DFT results

Task: estimate the r2SCAN result for Sc3Sb2Se (Immm, #71) (-2.4% [100] uniaxial strain).
Answer: DOS within ~0.2 eV of EF 0.362 states/eV per atom, strain energy 4.262 meV atom⁻¹ and uniaxial stress (tension positive) -2.440 GPa

Q: What does r2SCAN give for MgScIrPt (F-43m, #216) (remark: doubtful)?
A: The DOS within ~0.2 eV of EF is 0.298 states/eV per atom.

Task: estimate the r2SCAN result for MoP (P63/mmc, #194).
Answer: DOS within ~0.2 eV of EF 0.416 states/eV per atom, average Fermi velocity 6.019 10⁵ m/s, G_VRH 157.9 GPa, Hill Young's modulus EH 384.3 GPa, energy relative to the WC-type phase 63.01 meV atom⁻¹ and ν (Hill average) 0.217

Task: estimate the PBEsol result for Nb5Zn (P-62m, #189) (in the Zr5Zn lattice).
Answer: DOS within ~0.2 eV of EF 1.470 states/eV per atom

Q: What does OFR2 give for TiGaB (P-6m2, #187) (-0.5% (0001) biaxial strain)?
A: The DOS within ~0.2 eV of EF is 0.156 states/eV per atom, the average Fermi velocity is 3.031 10⁵ m/s, the strain energy is 1.123 meV atom⁻¹ and the direction-averaged in-plane stress σip (positive for tension) is -2.289 GPa.

Q: What does OFR2 give for NbTa2C2 (R-3m, #166) (in the NbV2C2 lattice)?
A: The DOS within ~0.2 eV of EF is 0.285 states/eV per atom.

Q: What does HISS give for Ga2NAs (P3m1, #156) (+0.5% (0001) biaxial strain)?
A: The DOS within ~0.2 eV of EF is 0.066 states/eV per atom, the strain energy is 0.603 meV atom⁻¹ and the direction-averaged in-plane stress σip (positive for tension) is 1.198 GPa.

Q: What does WC give for Cu2GaFeTe4 (I-4, #82)?
A: The DOS within ~0.2 eV of EF is 0.593 states/eV per atom, the DOS spin polarization near EF is -25.98 % and the largest on-site spin moment is 3.071 μB.

Task: estimate the r2SCAN result for GdSnC (P4/nmm, #129).
Answer: DOS within ~0.2 eV of EF 0.615 states/eV per atom and largest on-site spin moment 6.912 μB

Task: estimate the r²SCAN+rVV10 result for Mn2PtGe (P4/mmm, #123).
Answer: DOS within ~0.2 eV of EF 0.536 states/eV per atom, average Fermi velocity 4.692 10⁵ m/s, DOS spin polarization near EF 14.20 % and largest on-site spin moment 3.947 μB

Q: What does r2SCAN give for ScCo2Ag (P4/mmm, #123)?
A: The DOS within ~0.2 eV of EF is 0.603 states/eV per atom, the average Fermi velocity is 3.397 10⁵ m/s, the DOS spin polarization near EF is -49.53 % and the largest on-site spin moment is 1.479 μB.

Task: estimate the PBEsol result for CaYCu2Ga4 (Amm2).
Answer: DOS within ~0.2 eV of EF 0.293 states/eV per atom, G_VRH 51.80 GPa, Hill Young's modulus EH 128.6 GPa, ν (Hill average) 0.242, longitudinal acoustic velocity (polycrystalline average) 4.868 km/s and transverse acoustic velocity vT in polycrystalline form 2.841 km/s

Q: What does HSE06 give for BaPd2As2 (P4/mmm)?
A: The DOS within ~0.2 eV of EF is 0.199 states/eV per atom.

Q: What does HSE06 give for Ni5SiAs (P4/mmm, #123)?
A: The DOS within ~0.2 eV of EF is 0.370 states/eV per atom.

Task: estimate the HSE06 result for Sr2SnPbSi (Pm) (on the lattice of Sr2SnSiGe).
Answer: DOS within ~0.2 eV of EF 0.265 states/eV per atom

Task: estimate the AM05 result for YV2Sn2 (I4/mmm, #139).
Answer: DOS within ~0.2 eV of EF 0.516 states/eV per atom